Calculated properties

At the DFT (r2SCAN) level, an O atom (bonded to 1 In, 1 Ga and 1 Zn; 3.40 Å from the defect) at interstitial H (charge +1; as a hydroxyl; nearest metals In at 2.6 Å, Ga at 2.6 Å, In at 2.7 Å, In at 3.1 Å and In at 3.2 Å) in amorphous In-Ga-Zn oxide (In:Ga:Zn = 2:1:3) (remark: such values missed their lab check; a learned potential made the glass; includes a lasting rearrangement of the glass) shows a quadrupole coupling C_Q of ¹⁷O of 5.27 MHz and a field-gradient asymmetry η of 0.29.
According to LAK on r2SCAN geometries, an O atom (bonded to 2 In and 2 Zn at 1.96 to 2.54 Å) in amorphous phase of In-Ga-Zn-O with 1:1:2 cation stoichiometry (defect-free, quenched sample 7) (remark: such values missed their lab check; a learned potential made the glass) has a quadrupole coupling C_Q of ¹⁷O of 1.90 MHz.
According to LAK on r2SCAN geometries, an O atom (bonded to 2 In, 1 Ga and 1 Zn; 2.64 Å from the defect) at an O vacancy (charge +2; the missing O was bonded to 2 In and 1 Ga; nearest metals Ga at 2.4 Å, In at 2.4 Å, In at 2.4 Å, Zn at 3.0 Å and In at 3.6 Å) in amorphous phase of In-Ga-Zn-O with 1:2:1 cation stoichiometry (remark: such values missed their lab check; a learned potential made the glass) has a quadrupole coupling C_Q of ¹⁷O of -3.95 MHz.
According to HSE06 on r2SCAN geometries, an O atom (bonded to 2 Ga and 1 Zn; 2.78 Å from the defect) at an O vacancy holding one H (charge -1; as H on metal; the missing O was bonded to 2 Ga and 1 Zn; nearest metals Ga at 1.8 Å, Ga at 1.8 Å, Zn at 2.4 Å, Zn at 3.0 Å and Zn at 3.3 Å) in amorphous gallium zinc oxide with an atomic Ga:Zn ratio of 1:1 (remark: such values missed their lab check; a learned potential made the glass; metals trap two of the electrons) has a quadrupole coupling C_Q of ¹⁷O of 5.68 MHz.
At the HSE06 on r2SCAN geometries level, an O atom (bonded to 3 In and 1 Zn; to 4 In and 1 Zn without the defect; 3.01 Å from the defect) at an O vacancy (charge 0; the missing O was bonded to 2 In and 2 Zn; nearest metals Zn at 1.5 Å, In at 1.9 Å, In at 2.0 Å, Zn at 2.9 Å and Zn at 3.5 Å) in amorphous phase of In-Ga-Zn-O with 5:1:3 cation stoichiometry (remark: such values missed their lab check; a learned potential made the glass; the structure isn't a minimum in HSE06) shows a quadrupole coupling C_Q of ¹⁷O of 2.99 MHz.
According to LAK on r2SCAN geometries, an O atom (bonded to 4 Zn at 1.92 to 2.10 Å) in amorphous Ga-Zn oxide (Ga:Zn = 1:2) (defect-free, quenched sample 5) (remark: such values missed their lab check; a learned potential made the glass) has a quadrupole coupling C_Q of ¹⁷O of 2.52 MHz.
At the HSE06 on r2SCAN geometries level, an O atom (neighbours Zn at 1.98 Å (which has 3 O), Zn at 1.99 Å (4 O), Zn at 2.02 Å (4 O), In at 2.30 Å (6 O); 2.33 Å from the defect) at an O vacancy holding one H (charge +1; as H on metal; the missing O was bonded to 4 Zn; nearest metals Zn at 1.9 Å, Zn at 1.9 Å, Zn at 1.9 Å, Zn at 2.2 Å and Ga at 3.4 Å) in amorphous phase of In-Ga-Zn-O with 5:1:6 cation stoichiometry (remark: such values missed their lab check; a learned potential made the glass) shows a quadrupole coupling C_Q of ¹⁷O of -2.28 MHz and a field-gradient asymmetry η of 0.59.
At the HSE06 on r2SCAN geometries level, an O atom (neighbours Ga at 1.86 Å (which has 4 O), Ga at 1.94 Å (5 O), Zn at 2.05 Å (5 O), In at 2.36 Å (6 O); 2.26 Å from the defect) at an O vacancy (charge +2; the missing O was bonded to 1 In, 2 Ga and 1 Zn; nearest metals In at 2.3 Å, Ga at 2.3 Å, Ga at 2.4 Å, Zn at 2.9 Å and Ga at 3.0 Å) in amorphous phase of In-Ga-Zn-O with 3:2:1 cation stoichiometry (remark: such values missed their lab check; a learned potential made the glass) shows a quadrupole coupling C_Q of ¹⁷O of 3.49 MHz and a field-gradient asymmetry η of 0.82.
At the HSE06 on r2SCAN geometries level, an O atom (bonded to 2 In and 2 Ga; 2.86 Å from the defect) at an O vacancy (charge +2; the missing O was bonded to 1 In, 1 Ga and 1 Zn; nearest metals Ga at 2.4 Å, Zn at 2.6 Å, In at 2.6 Å, Ga at 2.8 Å and Ga at 2.9 Å) in amorphous phase of In-Ga-Zn-O with 1:4:1 cation stoichiometry (remark: such values missed their lab check; a learned potential made the glass; the sign means little, as η is near 1) shows a quadrupole coupling C_Q of ¹⁷O of 2.17 MHz.
According to r2SCAN with semicore states, an O atom (bonded to 2 In and 1 Ga at 1.84 to 2.20 Å) in amorphous In-Ga-Zn oxide (In:Ga:Zn = 2:3:1) (defect-free, quenched sample 4) (remark: such values missed their lab check; a learned potential made the glass) has a quadrupole coupling C_Q of ¹⁷O of 4.16 MHz.
At the DFT (r2SCAN) level, an O atom (bonded to 3 In and 1 Zn; to 2 In and 1 Zn without the defect; 3.04 Å from the defect) at an O vacancy (charge +2; the missing O was bonded to 3 In; nearest metals In at 2.1 Å, In at 2.5 Å, In at 2.8 Å, Zn at 3.0 Å and Zn at 3.3 Å) in amorphous In-Zn oxide (In:Zn = 2:1) (remark: such values missed their lab check; a learned potential made the glass; includes a lasting rearrangement of the glass; the sign means little, as η is near 1) shows a quadrupole coupling C_Q of ¹⁷O of 1.94 MHz and a field-gradient asymmetry η of 0.92.
According to LAK on r2SCAN geometries, an O atom (bonded to 1 Ga and 2 Zn; to 1 Ga and 3 Zn without the defect; 1.68 Å from the defect) at interstitial H (charge +1; as a hydroxyl; nearest metals Zn at 2.5 Å, Ga at 2.7 Å, In at 2.8 Å, Zn at 3.0 Å and Zn at 3.1 Å) in amorphous In-Ga-Zn oxide (In:Ga:Zn = 1:3:6) (remark: such values missed their lab check; a learned potential made the glass) has a quadrupole coupling C_Q of ¹⁷O of -2.64 MHz.
According to DFT (r2SCAN), an O atom (bonded to 1 In and 3 Zn; 2.73 Å from the defect) at interstitial H (charge -1; as H on metal; nearest metals Zn at 1.5 Å, Zn at 1.8 Å, Zn at 2.1 Å, Zn at 2.7 Å and Zn at 3.1 Å) in amorphous indium zinc oxide with an atomic In:Zn ratio of 1:3 (remark: such values missed their lab check; a learned potential made the glass; usually not the lowest form at this charge) has a quadrupole coupling C_Q of ¹⁷O of -1.84 MHz and a field-gradient asymmetry η of 0.77.
According to HSE06 on r2SCAN geometries, an O atom (bonded to 1 In, 1 Ga and 2 Zn; 2.89 Å from the defect) at an O vacancy (charge 0; the missing O was bonded to 1 In, 1 Ga and 2 Zn; nearest metals Ga at 1.6 Å, Zn at 1.7 Å, In at 2.1 Å, Zn at 2.6 Å and Ga at 3.3 Å) in amorphous phase of In-Ga-Zn-O with 1:1:4 cation stoichiometry (remark: such values missed their lab check; a learned potential made the glass) has a quadrupole coupling C_Q of ¹⁷O of -1.97 MHz.
At the DFT (r2SCAN) level, an O atom (bonded to 3 In and 1 Ga; 3.24 Å from the defect) at an O vacancy holding one H (charge +1; as H on metal; the missing O was bonded to 2 In and 2 Ga; nearest metals Ga at 1.8 Å, In at 2.2 Å, Ga at 2.3 Å, In at 2.4 Å and Ga at 3.4 Å) in amorphous In-Ga oxide (In:Ga = 2:1) (remark: such values missed their lab check; a learned potential made the glass; the structure isn't a minimum in HSE06) shows a quadrupole coupling C_Q of ¹⁷O of 3.22 MHz and a field-gradient asymmetry η of 0.74.
At the LAK on r2SCAN geometries level, an O atom (bonded to 2 In and 2 Zn; 3.52 Å from the defect) at an O vacancy with one H 2.6 Å away (charge -1; as H on metal; the missing O was bonded to 2 In and 2 Zn; the metals nearest to the vacant site are Zn at 1.6 Å, In at 1.9 Å, In at 2.1 Å, Zn at 2.5 Å and Zn at 3.5 Å) in amorphous phase of In-Ga-Zn-O with 2:1:1 cation stoichiometry (remark: such values missed their lab check; a learned potential made the glass; metals trap two of the electrons, and in HSE06 such forms are almost never as stable as charge +1) shows a quadrupole coupling C_Q of ¹⁷O of -2.56 MHz.
According to r2SCAN with semicore states, an O atom (bonded to 4 In at 2.08 to 2.29 Å) (the lower in coupling of 2 such) in amorphous In2O3 (defect-free, quenched sample 6) (remark: such values missed their lab check; a learned potential made the glass) has a quadrupole coupling C_Q of ¹⁷O of -2.28 MHz.
At the DFT (r2SCAN) level, an O atom (bonded to 2 Ga; 1.63 Å from the defect) at interstitial H (charge +1; as a hydroxyl; nearest metals Ga at 2.2 Å, Ga at 2.4 Å, Ga at 2.7 Å, Ga at 2.7 Å and Ga at 2.8 Å) in amorphous indium gallium oxide with an atomic In:Ga ratio of 1:2 (remark: such values missed their lab check; a learned potential made the glass; includes a lasting rearrangement of the glass) shows a quadrupole coupling C_Q of ¹⁷O of -5.41 MHz and a field-gradient asymmetry η of 0.50.
According to HSE06 on r2SCAN geometries, an O atom (bonded to 3 Ga; 3.98 Å from the defect) at interstitial H (charge +1; as a hydroxyl; nearest metals Ga at 2.4 Å, Ga at 2.5 Å, In at 2.5 Å, Ga at 2.7 Å and Ga at 3.3 Å) in amorphous indium gallium oxide with an atomic In:Ga ratio of 1:5 (remark: such values missed their lab check; a learned potential made the glass) has a quadrupole coupling C_Q of ¹⁷O of 4.81 MHz.
According to LAK on r2SCAN geometries, an O atom (bonded to 3 Ga at 1.79 to 1.94 Å) in amorphous-phase Ga2O3 (defect-free, quenched sample 8) (remark: such values missed their lab check; a learned potential made the glass) has a quadrupole coupling C_Q of ¹⁷O of 4.38 MHz.
At the HSE06 on r2SCAN geometries level, an O atom (bonded to 3 Ga; 3.66 Å from the defect) at an O vacancy holding two H (charge +2; as one H on metal and a hydroxyl; the missing O was bonded to 2 Ga and 2 Zn; nearest metals Ga at 1.7 Å, Ga at 2.3 Å, Zn at 2.4 Å, Zn at 2.5 Å and Ga at 3.5 Å) in amorphous Ga-Zn oxide (Ga:Zn = 2:1) (remark: such values missed their lab check; a learned potential made the glass) shows a quadrupole coupling C_Q of ¹⁷O of 6.01 MHz.
According to HSE06 on r2SCAN geometries, an O atom (bonded to 1 In and 2 Ga; 3.01 Å from the defect) at interstitial H (charge -1; as H on metal; nearest metals In at 1.8 Å, In at 2.0 Å, Ga at 3.1 Å, Ga at 3.5 Å and Ga at 3.7 Å) in amorphous indium gallium oxide with an atomic In:Ga ratio of 1:1 (remark: such values missed their lab check; a learned potential made the glass; usually not the lowest form at this charge) has a quadrupole coupling C_Q of ¹⁷O of 5.67 MHz.
According to DFT (r2SCAN), an O atom (bonded to 5 Zn; 3.34 Å from the defect) at interstitial H (charge +1; as a hydroxyl; nearest metals Zn at 2.3 Å, Zn at 2.4 Å, In at 2.5 Å, Zn at 2.5 Å and Zn at 2.6 Å) in amorphous indium zinc oxide with an atomic In:Zn ratio of 1:2 (remark: such values missed their lab check; a learned potential made the glass) has a quadrupole coupling C_Q of ¹⁷O of 2.44 MHz and a field-gradient asymmetry η of 0.72.
At the LAK on r2SCAN geometries level, an O atom (bonded to 2 In and 1 Ga; 2.67 Å from the defect) at interstitial H (charge -1; as H on metal; nearest metals In at 1.8 Å, Ga at 2.1 Å, In at 2.7 Å, In at 2.9 Å and In at 3.3 Å) in amorphous indium gallium oxide with an atomic In:Ga ratio of 3:1 (remark: such values missed their lab check; a learned potential made the glass; usually not the lowest form at this charge) shows a quadrupole coupling C_Q of ¹⁷O of 4.48 MHz.